First-principles data

Mg2ZnAs2 [I4/mmm]
functional: DFT (PBEsol)
volumetric mass density: 3.833 g/cc
avg. NN distance r$_{NN}$: 2.467 angstrom
unit-cell parameter a: 3.881 angstrom
length of lattice vector c: 15.18 angstrom
mean first-shell distance at the As site: 2.289 angstrom

Ti$_6$AlSiC$_4$ [P$\bar{6}$m2, #187], (0001) plane strained biaxially by +2%
functional: DFT (PBE)
ΔE vs. the undeformed cell: 11.51 meV/atom
mean in-plane normal stress in the tension-positive convention: 7.362 GPa

ordered Ge$_{0.5}$Si$_{0.5}$O$_2$ [Pmn2$_1$, #31]
functional: DFT (PBEsol)
electron effective mass: 0.38 m0

Hf3VS8 [P-3m1], -2% biaxial strain in the (0001) plane
functional: DFT-LDA
calculated band-gap energy: 0.00 eV

GeSb2SeTe3 [R3m], +0.8% biaxial strain in the (0001) plane
functional: rev-vdW-DF2
unit-cell parameter a: 4.264 angstrom
length of lattice vector c: 38.77 angstrom
volumetric mass density: 6.348 g/cc
avg. NN distance r$_{NN}$: 2.958 angstrom
shortest bond length from Se to its first coordination sphere: 2.869 angstrom
maximum distance from Se to its first-shell neighbors: 2.869 angstrom

HfZr3Si2Ge2 [Pm]
functional: PET-MAD-S 1.6 (machine-learned potential)
compression modulus: 125 GPa

Cs$_4$SnO$_4$ [P$\bar{1}$, #2], with the lattice vectors of Rb$_4$SnO$_4$
functional: revPBE
calculated minimum direct band gap: 3.001 eV

HgCd$_2$SeTe$_2$ [P3m1, #156]
functional: Stillinger-Weber (force field)
compression modulus: 46 GPa

MgCuSnGeO$_6$ [R3, #146]
functional: DFT (PBEsol)
near-Fermi-level density of states (DOS, window half-width ≈ 0.2 eV): 0.406 states/eV per atom
spin polarisation near the Fermi level: -99.95 %
maximum local spin moment: 0.619 μB

Al$_2$NP [P$\bar{6}$m2, #187]
functional: PBE+D3(BJ)
V/N: 19.2 A^3/atom

SmNiFeSn$_2$ [I$\bar{4}$m2, #119]
functional: DFT (PBEsol)
magnetic moment: 1.60 μB/atom

ordered Ta$_{0.75}$Nb$_{0.25}$C [Pm$\bar{3}$m, #221], +2.4% equibiaxial strain in (001), other strain components zero
functional: DFT (PBEsol)
DOS at the Fermi level: 0.359 states/eV per atom

NbS$_2$Cl$_2$ [C2/m, #12], -2.4% axial strain in the [100] direction
functional: PBE+D3(BJ)
ΔE vs. the undeformed cell: 3.168 meV/atom
uniaxial stress (+ tensile, − compressive): -1.707 GPa

Zn2GaAl3O8 [Cm]
functional: DFT (PBEsol)
V/N: 10.1 A^3/atom

K$_2$SnBrClI$_4$ [I4mm, #107]
functional: DFT (PBE)
remark: doubtful
harmonic mean of the directional hole effective masses: 0.968 m0

ordered PbS$_{0.375}$Se$_{0.625}$ [Pm, #6], (001) plane strained biaxially by +1.6%
functional: rev-vdW-DF2
V/N: 29.1 A^3/atom

Sn2SSe [Pmn21]
functional: GW (G0W0@PBE)
calculated band-gap energy: 1.00 eV

C$_2$Si [Imm2, #44]
functional: r2SCAN meta-GGA
V/N: 8.8 A^3/atom

WNbS$_2$Te$_2$ [P$\bar{6}$m2, #187]
functional: DFT-LDA
near-Fermi-level density of states (DOS, window half-width ≈ 0.2 eV): 0.655 states/eV per atom

Ni2TeO6 [P42/mnm]
functional: MACE-MPA-0 (machine-learned potential)
remark: without LO-TO splitting
highest optical phonon frequency at Γ: 639 cm^-1

CuAuO$_2$ [R$\bar{3}$m, #166], under an applied pressure of 2 GPa
functional: DFT (PBEsol)
remark: doubtful
V/N: 11.5 A^3/atom

Sr$_3$HfTi$_2$O$_9$ [P$\bar{3}$m1, #164]
functional: DFT-LDA
electron effective mass: 0.57 m0

ordered InSb$_{0.2}$As$_{0.8}$ [R3m, #160]
functional: r2SCAN meta-GGA
formation energy: -0.35 eV per atom

Al$_2$Se$_3$ [P$\bar{3}$m1, #164]
functional: DFT (PBE)
calculated minimum direct band gap: 1.148 eV
expt.: Al2Se3 (defect wurtzite, P63mc): band gap 3.1 eV (300 K)